First-principles data

formula	space group	case	method	remark	result
interstitial hydrogen in amorphous gallium zinc oxide (Ga:Zn = 1:1)	-	mean over 4 sites with 3 Zn around the hydroxyl's O	DFT-HSE06	a learned potential made the glass; not checked against measurements	minimum activation energy for a single proton jump to another O, charge state +1 0.79 eV
α-cristobalite SiO2(101) slab bearing 4.9 single silanols (≡Si-OH) per square nanometer of surface	-	band of the Si-O stretch of OH bonded to Si (mixed with the bend of OH bonded to Si; motion of the slab's own bonds; 4 modes per cell) at the reacting site before the step O-H* + SiH2I2 → O-SiH2I* + HI, A_cell = 1.6 nm²	r2SCAN+rVV10	such values missed their lab check in r2SCAN+rVV10	harmonic vibrational frequency (intensity-weighted average) 915 cm-1; harmonic wavenumber ν̃ of the deuterated analogue (D instead of H) 868 cm-1
CH2CNCH(ads) → CH2CNC(ads) + H(ads) on Al-terminated RuAl(100)	-	-	rev-vdW-DF2	the program warned about an electronic state; the barrier may be far too high, as the path may not begin at the reactant's lowest pose	C-H bond length in the transition state (breaking bond) 1.76 Å; magnitude of the imaginary frequency at the transition state in the rigid-slab approximation 592 cm-1; net Bader charge of the adsorbate at the transition state -1.83 e; zero-point vibrational energy correction to the forward reaction barrier -0.16 eV
aqueous cleavage of the Si-O bond of Si-OH at a corner of the cage Si4O6, whose other corners bear H (a cluster model of SiO2) by H3PO4	-	explicit solvation by 3 further H2O, 1 mol dm⁻³ etchant, by an associative mechanism	ωB97M-V/SMD//B3LYP-D4	this method missed its lab check	ΔE_el(separated reactants → reactant complex) -46.7 kJ/mol; electronic energy of the first saddle point (Si–O bond formation) measured from the separated reactants -32.0 kJ/mol; ΔE_elec of the first intermediate (adduct) vs. separated reactants -29.5 kJ/mol; E_el(TS2, H transfer) − E_el(separated reactants) -23.9 kJ/mol; electronic energy of the adduct intermediate IM2 with respect to the separated reactants -30.5 kJ/mol; relative electronic energy of TS3 (Si-O scission, separated reactants set to zero) -19.0 kJ/mol
4H-silicon carbide	-	Ga_Si center, 4H, hexagonal silicon site, -1 charge state, defect density 1e20 cm⁻³, electron-phonon scattering neglected, isotropic average	r2SCAN + T-matrix and Boltzmann transport	this method missed its lab check on dopants that give free carriers	κ_L (300 K, defect mass perturbation only) 236 W/mK
InGaZnO4 (IGZO)	P2/m	Zn_In center, cation-ordered structure, In site coordinated by 6 O, average distance 2.19 Å, total magnetic moment 2 μB for q = +1 and 1 μB for q = 0	HISS	one vibration describes it poorly; such values missed their lab check	ħω_eff, charge state q = +1, along the +1/0 configuration coordinate 24 meV; Huang-Rhys parameter for charge state 0, from the relaxed geometry of charge state +1 65; ħω_eff, charge state q = 0, along the +1/0 configuration coordinate 23 meV; PL FWHM (0 K, electron capture, initial charge +1) 0.36 eV
Si(100)-(2×1), with one H on each dimer atom	-	etch step (*Si)Si(OH)3 + HF(g) → *SiH + SiF(OH)3(g) (HF breaking the last Si-Si back bond; once the site has reacted with 2 H2O), 1.18 nm² cell	transition-state theory on RPBE//r2SCAN+rVV10	r2SCAN+rVV10 missed its lab check on barriers	log10 of the rate of passing over the activation barrier in s⁻¹ per available site, gas reactant at 1 Torr, 25 °C -19.2; log10 of the rate of passing over the activation barrier in s⁻¹ per available site, gas reactant at 1 Torr, 250 °C -9.8; log10 of the rate of passing over the activation barrier in s⁻¹ per available site, gas reactant at 1 Torr, 600 °C -4.7; log10 k (k in s⁻¹) at 25 °C, starting from the adsorbed state -12.2
SiO2 on the polar faces of 4H-SiC	-	Si atom (bonded to 4 C at 1.89 Å; 3.6 Å from the defect's centre; 5.7 Å into the 4H-SiC from the interface at the Si face (0001) of 4H-SiC) at interstitial H (charge -1; 2.5 Å into the 4H-SiC from the interface at the Si face (0001) of 4H-SiC) in a stack	HSE06 ΔSCF	atoms' shifts narrowly missed their lab check; one small model of the interface; the frozen core made Si's shifts 12% too large in test molecules	shift in the silicon 2p core-electron binding energy from its mean inside the pristine 4H-SiC -0.36 eV
rock-salt MgO with 2 Ca for Mg in 16 formula units	-	one quasi-random cell, stress-free, space group Fmmm, pseudocubic axes a ≤ b ≤ c, single domain at 0 K and fixed strain	DFT-PBEsol	not checked against measurements; r2SCAN+rVV10 misses the rise in permittivity seen in real (Be,Mg)O films	effective dielectric constant along the c axis over a ±1 MV/cm field range 12.2; induced dipole moment per unit volume along c in a 1 MV/cm field 0.99 μC cm⁻²; energy-storage density W at E = 1 MV/cm (E ∥ c) 0.50 J/cm³
an interstitial O at the 180° domain wall on (010) in polar orthorhombic (Pca21) HfO2	-	with the tetragonal pattern kept and the polar layers in register, charge -2, defect at (0, 0, 0.5) of the non-polar parent's cell, one defect per 53 Å² of wall, wall moving with oxygen staying in its cation tetrahedron	PBEsol on r2SCAN+rVV10 geometries	not checked against measurements	total barrier to moving the same area of domain wall with no defect present 0.234 eV
the reaction Rh(acac)3* + O* → Rh(CH3C(O)CHC(CH2)O)(acac)2* + OH* on Rh(111) precovered with 5.1 O per nm²	-	1.57 nm² cell, acac: acetylacetonate	rev-vdW-DF2	-	C-H bond length in the transition state (breaking bond) 1.30 Å; TS H···O distance (bond formation) 1.30 Å; magnitude of the imaginary frequency at the transition state in the rigid-slab approximation 1193 cm-1; net Bader charge of the adsorbate at the transition state -0.91 e; zero-point vibrational energy correction to the forward reaction barrier -0.14 eV
TiO2 (anatase)	-	(100) film at +2% biaxial strain, space group Imma, the ideal anatase cell's axes	DFT-PBEsol	the same calculation in PBEsol on the r2SCAN+rVV10 structure missed its lab check	ion-clamped dielectric constant in the a direction 7.05; ε_∞ along b 6.60; ε_∞ along c 6.26